Calculated properties

rev-vdW-DF2//r²SCAN+rVV10 predicts that BuPO3H2 adsorbed on amorphous SiO2 with 4.1 OH per nm² (coverage 0.69 per nm², intact) (remark: the same calculation in r2SCAN+rVV10 missed its lab check; one small patch, and a learned potential made the glass; the surface is metastable, as it has a lower form) has a binding energy to the surface (negative if bound) of -1.51 eV. RPA@PBEsol//r²SCAN+rVV10 predicts that HfCl4 on 1 ML CH3-capped Si(111) (one CH3 atop each top Si) (coverage 0.87 per nm², intact) (remark: not checked against measurements) has a binding energy to the surface (negative if bound) of -0.28 eV.